We ran DFT-r2SCAN on an amorphous SiO₂/HfO₂ gate stack with 75% Nd–25% Nb oxide dipole layer (remark: a learned potential made the glass) and found that its Δt (thickness added to the stack) is 2.83 Å and its excess energy per cation over the crystalline oxide is -0.428 eV. We ran DFT-r2SCAN on an amorphous SiO₂/HfO₂ gate stack with 75% In–25% Po oxide dipole layer (remark: a learned potential made the glass) and found that its Δt (thickness added to the stack) is 2.56 Å and its excess energy per cation over the crystalline oxide is 0.215 eV.